According to DFT-r2SCAN, MoNiPt2 in Pmmm, No. 47 has a formation energy of -0.24 eV/atom. According to DFT-r2SCAN, SrYAgSeS2 in Cmcm, No. 63 has a formation energy of -1.79 eV/atom. According to DFT-r2SCAN, Pd2Pt4Au in C2/m, No. 12 has a formation energy of -0.01 eV/atom. According to DFT-r2SCAN, KLiFe2P2 in P4mm has a formation energy of -0.50 eV/atom. At the DFT-r2SCAN level, TiNiIrZn in I-4m2, No. 119 shows a formation energy of -0.61 eV/atom. At the r2SCAN+rVV10 level, Tm2NCl3 in C2/m shows a formation energy of -2.55 eV/atom. At the DFT-r2SCAN level, PdAu2Sn3 in R-3c, No. 167 shows a formation energy of -0.25 eV/atom. At the r2SCAN+rVV10 level, C2H7IN6 in Pna2_1, No. 33 shows a formation energy of -0.02 eV/atom. According to r2SCAN+rVV10, TlCaHgBr5 in C2/c, No. 15 has a formation energy of -1.27 eV/atom. At the r2SCAN+rVV10 level, C18H13NO2 in P-1, No. 2 shows a formation energy of -0.07 eV/atom. At the r2SCAN+U level, Ni2HTeO6 in P1, No. 1 shows a formation energy of -1.08 eV/atom. According to r2SCAN+rVV10, K3AcBr6 in P2_1/c, No. 14 has a formation energy of -2.10 eV/atom. According to r2SCAN+rVV10, Cs4GeSiS6 in Cm, No. 8 has a formation energy of -1.26 eV/atom. According to DFT-r2SCAN, CrPd6Au5 in P2/m, No. 10 has a formation energy of -0.12 eV/atom. According to DFT-r2SCAN, HfZr4N in C2/c, No. 15 has a formation energy of -0.67 eV/atom. At the DFT-r2SCAN level, ScSb2 in Pnma, No. 62 shows a formation energy of -0.66 eV/atom. According to DFT-r2SCAN, Cu7Zn3 in C2/m, No. 12 has a formation energy of -0.08 eV/atom. At the DFT-r2SCAN level, Ca3Mg in P4/mmm, No. 123 shows a formation energy of -0.03 eV/atom. At the DFT-r2SCAN level, MgHgS2 in Cm shows a formation energy of -0.92 eV/atom. At the r2SCAN+rVV10 level, KSnH in P2_1/m, No. 11 shows a formation energy of -0.28 eV/atom. According to DFT-r2SCAN, Cu2AuZn in Pmm2, No. 25 has a formation energy of -0.09 eV/atom. At the DFT-r2SCAN level, Ca2Ga3Al2 in C2/m, No. 12 shows a formation energy of -0.40 eV/atom. At the DFT-r2SCAN level, MnCoCuZn in F-43m, No. 216 shows a formation energy of -0.08 eV/atom. According to DFT-r2SCAN, Hf2TaZn in P4/mmm, No. 123 has a formation energy of -0.06 eV/atom.